When a bilayer of GaSe-type GaInTe2 (Te-Ga-In-Te from the bottom) on GaSe-type GaInTe2 (Te-In-Ga-Te from the bottom) sliding from AbbA BccB to AbbA CaaC stacking (sites lettered from the bottom, anions in capitals) is calculated with optB86b-vdW (remark: the same calculation in r2SCAN+rVV10 missed its lab check; sensitive to the choice of valence shells), the width of a shear domain wall (Frenkel-Kontorova model) is 3.32 nm.

When parallel bilayer MoSi2N4 sliding AbBcBbA BcCaCcB → AbBcBbA CaAbAaC (sites lettered from the bottom, anions in capitals) (at +4% biaxial strain, sites lettered from the bottom, anions in capitals) is calculated with DFT-LDA (remark: the same calculation in r2SCAN+rVV10 missed its lab check), the width of a shear domain wall (Frenkel-Kontorova model) is 6.35 nm.